First-principles data

bare (110) face of tungsten, reaction HfCp2Me2 → Hf(C5H5)2Me* + Me* (HfCp2Me2 = bis(cyclopentadienyl)dimethylhafnium) at a full inhibitor layer of acetylacetone (enol) (bound by Hacac → C5H7O2* + ½ H2; 2.7 per nm²), less one molecule per cell,, 1.48 nm² slab cell, gas phase at 10 Pa by transition-state theory on rev-vdW-DF2//r2SCAN+rVV10 (remark: not checked against measurements; no saddle was found; the products lie above the transition state; with estimated vibrations) -> log10 of the forward rate per site in s⁻¹, ignoring the reverse reaction (250 °C) 3.6
clean (100) surface of TiN, reaction [C5H4N]* + MoCl5 → Cl* + [C5H4N]MoCl4* at a full inhibitor layer of pyridine (bound by pyridine → C5H4N* + ½ H2; 4.5 per nm²), less one molecule per cell,, 1.78 nm² slab cell, gas phase at 10 Pa by transition-state theory on optB88-vdW//r2SCAN+rVV10 (remark: not checked against measurements; with estimated vibrations) -> log10 of the forward rate per site in s⁻¹, ignoring the reverse reaction (400 °C) 4.0
amorphous WO3 with an OH density of 4.1 nm⁻², as a model of native W oxide, reaction aniline → C6H7N(H)* (in which the surface's O-H bond parts, with what it took from the surface in brackets), 1.46 nm² slab cell, gas phase at 10 Pa by transition-state theory on ωB97M-V//r2SCAN+rVV10 (remark: r2SCAN+rVV10 missed its lab check on sticking probabilities; no saddle was found; one patch of a glass that a learned potential made) -> log10 of the forward rate per site in s⁻¹, ignoring the reverse reaction (250 °C) 4.4
bare (110) face of molybdenum, reaction MoO2Cl2 → MoO2Cl* + Cl* at a full inhibitor layer of diethyl sulfide (bound by Et2S → C2H5S* + C2H5*; 2.6 per nm²), 1.54 nm² slab cell, gas phase at 10 Pa by transition-state theory on rev-vdW-DF2//r2SCAN+rVV10 (remark: not checked against measurements; the inhibitors move aside, over an unknown barrier; with estimated vibrations) -> log10 of the forward rate per site in s⁻¹, ignoring the reverse reaction (400 °C) 4.2
clean amorphous Al2O3, reaction Hf(MeCp)2Me(OMe) → Hf(MeCp)2(OMe)* + Me* (Hf(MeCp)2Me(OMe) = methoxo(methyl)bis(methylcyclopentadienyl)hafnium), 1.11 nm² slab cell, gas phase at 10 Pa by transition-state theory on rev-vdW-DF2//r2SCAN+rVV10 (remark: this method missed its lab check on sticking probabilities; no saddle was found; one patch of a glass that a learned potential made; the adsorbed molecule has a nearly broken bond) -> log10 of the forward rate per site in s⁻¹, ignoring the reverse reaction (250 °C) 4.1